Calculated properties

Formula; Symmetry; Method; Direction-averaged linear CTE at room temperature from PBEsol [ppm/K]; DFT-PBEsol average linear TEC in the range 300–1000 K [ppm/K]; PBEsol Grüneisen parameter γ at room temperature; Coefficient of linear thermal expansion parallel to the a axis at room temperature calculated with PBEsol [ppm/K]; b-axis coefficient of thermal expansion αb at room temperature calculated with PBEsol [ppm/K]; PBEsol linear thermal expansion coefficient along the c axis at room temperature [ppm/K]
calcite-type GaBO3; R-3c; PBEsol, quasi-harmonic to first order; 6.3; 8.0; 1.22; 3.6; 3.6; 11.8